Compound	Space group	System	Functional	Remark	Result
MoCuNi2	I4/mmm	-	PET-OMat-S (machine-learned potential)	-	min. optical phonon freq. at Γ (imag. as negative) 167.6 1/cm
Ru2CuAl	P4mm	using the Ag2CuAl cell parameters	HSE06	-	density of states within about 0.2 eV of the Fermi energy 0.433 states/eV per atom; ⟨v_F⟩ 2.476 10⁵ m/s
Ca2AuIn	P4/mmm	-	PBEsol	-	V/N 25.1 A^3/atom
ZnY2Sc	P4/mmm	-	PBEsol	-	density of states within about 0.2 eV of the Fermi energy 1.370 states/eV per atom; ⟨v_F⟩ 2.130 10⁵ m/s; G_H 29.41 GPa; Hill Young's modulus E_H 74.55 GPa; elastic stiffness constant C11 92.98 GPa; elastic stiffness constant C12 29.35 GPa
Ag2TiSTe2	Cmc21	-	r2SCAN	doubtful: a reported test of magnetic order or of stability may not show what is said of it	V/N 24.1 A^3/atom
Mg3SSe2	Immm	-	r2SCAN	-	distance from Se to its farthest first-shell neighbor 2.751 Å
NaLi2S9	Imm2	-	LDA	-	density of states within about 0.4 eV of the Fermi energy 0.242 states/eV per atom
quaternary Heusler MnCoNiSn	-	-	HISS	-	V/N 14.2 A^3/atom
ordered Sn0.125Ge0.75Si0.125	P3m1	under 1.5 GPa pressure	r2SCAN	-	V/N 23.4 A^3/atom
Ti6Al3C2N	Cm	(010)-plane biaxial strain: +2.4%, cell clamped out of plane	r2SCAN	-	nearest-neighbor distance averaged over all atoms 2.305 Å; minimum distance from C to its nearest neighbors 2.101 Å; distance from C to its farthest first-shell neighbor 2.140 Å
SnGe3SeS2Te	Pm	-	r2SCAN+rVV10	-	V/N 24.8 A^3/atom
PtSe2O8	C2/m	-	MACE-MPA-0+D3(BJ) (machine-learned potential)	-	highest zone-center phonon frequency of the computed cell 910.3 1/cm
RuCoNiAl3	P4mm	-1% equibiaxial strain in (110)	HSE03	-	calculated energy band gap 0.00 eV
Mg2CuGaSe4	I-42m	+2.4% [110] uniaxial strain, lateral dimensions fixed	r2SCAN	without LO-TO splitting	highest optical phonon frequency at Γ 293 1/cm
ScTaO4	P21/c	-	HSE06	-	average distance from Ta to its 6 nearest neighbors 1.985 Å
SrMgAl4	P6/mmm	-2% strain applied along the [11-20] axis	mBEEF	doubtful: the k-mesh, or the interpolation on it, may be too coarse	strain energy E_s 1.491 meV/atom; uniaxial stress σ (positive in tension) -1.691 GPa
ZrAl2	P6/mmm	-3% strain applied along the [1-100] axis	PBEsol	without LO-TO splitting	highest optical phonon frequency at Γ 439 1/cm
WCo5	P-62m	-	EAM (force field)	-	V/N 11.9 A^3/atom
HfSi	F-43m	-	r2SCAN-L	-	calculated minimum vertical band gap 0.309 eV
B2NP	Pmc21	-	r2SCAN	doubtful	CBM effective mass 0.28 m₀
SrAl4S7	C2/c	+1% strain applied along the [010] axis	r2SCAN	-	min. optical phonon freq. at Γ (imag. as negative) 41.98 1/cm; ⟨ε_∞⟩ 4.111; orientationally averaged refractive index in the long-wavelength limit 2.028
WO2	Fm-3m	+0.5% equibiaxial strain in (001)	r2SCAN	without LO-TO splitting	highest optical phonon frequency at Γ 571 1/cm
zinc-blende MnN	F-43m	-	PBEsol	-	density of states within about 0.2 eV of the Fermi energy 0.578 states/eV per atom; ⟨v_F⟩ 1.407 10⁵ m/s
HfPdSi	Pnma	-	r2SCAN	-	heat of formation -0.99 eV per atom
PbGe	Pmm2	-	LDA	-	calculated energy band gap 0.00 eV
CdIn2O4	P-42m	-	LDA	-	heat of formation -1.42 eV per atom
Heusler MnCo2Ti	Fm-3m	-	r2SCAN	doubtful	ρ_calc 7.327 g/cm3; nearest-neighbor distance averaged over all atoms 2.532 Å; unit-cell parameter a 5.848 Å; ⟨d⟩ from the Ti site to its 8 NNs 2.532 Å
TiTaCo2Si2	Amm2	(010)-plane biaxial strain: -3.6%, cell clamped out of plane	PBEsol	without LO-TO splitting	highest optical phonon frequency at Γ 480 1/cm
YScSbAsO8	I-4m2	-	AM05	-	heat of formation -2.13 eV per atom
TiCoAgCu	P4mm	under 8 GPa pressure	PBEsol	-	resistivity–mean free path product in the basal plane 9.483 10⁻¹⁶ Ω m²; (ρλ)_c 25.71 10⁻¹⁶ Ω m²
Sc2Si	P63/mmc	-	r2SCAN-L	-	V/N 18.9 A^3/atom
Zr2Pd4ZnAl	P-3m1	-	PET-OMat-S (machine-learned potential)	-	G_H 45.24 GPa; Hill Young's modulus E_H 122.5 GPa; elastic stiffness constant C11 208.8 GPa; elastic stiffness constant C12 117.6 GPa; elastic stiffness constant C13 90.83 GPa; elastic stiffness constant C33 238.2 GPa